HISS gives the (0001) surface of Mg2Sc3Pd4 (space group P-3m1) (8.7 Å film) a work function of 2.93 eV.
r²SCAN gives Sc substituting for Ag in AgBC4N4 (space group P-43m) (1 in 4) a total spin magnetic moment of the cell of 2 Bohr magnetons and a largest local spin magnetic moment μ_spin of 0.572 Bohr magnetons.
PBEsol gives PdTl2F6 (space group P-3m1) a harmonic mean of the directional hole effective masses of 1.624 m₀, a Voigt–Reuss–Hill shear modulus of 9.08 GPa, a VRH Young's modulus of 24.60 GPa, a C11 of 50.78 GPa and a C12 of 26.97 GPa.
PBEsol predicts that the (101) Zr5Ag surface (space group P4/mmm) (12.2 Å thick layer) has a work function of 3.50 eV.
PBEsol predicts that MgMn4ZnSe6 (space group Amm2) has a ΔEf of -0.40 eV atom⁻¹.
PBEsol+U gives the neutral Li_i defect in CoBiAsO5 (space group P-1) (cell size N_atoms = 32) (remark: doubtful) a calculated largest energy gap near the Fermi level of 0.932 eV.
PBEsol+DMFT gives the neutral V_Pd defect in FePt6Pd (space group P4/mmm) (cell size N_atoms = 32) a largest lasting magnetic moment of any d shell in the paramagnetic regime of 2.962 Bohr magnetons and a largest instantaneous d-shell magnetic moment of 3.090 Bohr magnetons.
HSE06@PBE predicts that KCNS (space group Pbcm) has a calculated minimum vertical band gap of 5.226 eV.
BEEF-vdW predicts that HfTi2GeO8 (space group Immm) has a calculated bandgap of 1.92 eV.
HSE06 gives a (001) surface slab of YZn3 (approx. thickness 10 Å, Cd instead of the outermost Zn) (remark: doubtful) a density of electronic states g(E) within roughly 0.2 eV on either side of the Fermi level of 0.416 states/eV per atom.
HSE06 gives the neutral v_C defect (site 5 of 5) in Nb3WVC5 (space group R3m) (vs. pure elements, 40 atoms/cell) (remark: doubtful: it includes the strain energy of another functional's geometry) a ΔEf of -0.83 eV.
PBEsol gives a (010) surface slab of SrAg2In5 (slab thickness of about 12 Å, indexed in the ordered cell, In atoms nearest the surface replaced with Pb) a density of electronic states g(E) within roughly 0.2 eV on either side of the Fermi level of 0.445 states/eV per atom.
HSE06 gives the (110) surface of Zr2AgIn (space group P4/mmm) (8.8 Å film) a calculated bandgap of 0.00 eV.
r²SCAN+rVV10 predicts that ScSe2 (space group C2/m) has a volume per atom of 23.9 Å³ per atom.
PBEsol predicts that the (001) Zr2Nb2C3 surface (space group C2/m) (10.7 Å thick layer) has a density of electronic states g(E) within roughly 0.2 eV on either side of the Fermi level of 0.642 states/eV per atom.
HSE06+D3(BJ) gives the neutral Li_i defect in BiSBr (space group P21/m) (cell size N_atoms = 24) a calculated largest energy gap near the Fermi level of 1.957 eV and a calculated E_LUMO − E_HOMO of 0.000 eV. Measurements on undoped BiSBr (Pnma) find an optical gap of 1.96 eV (optical absorption).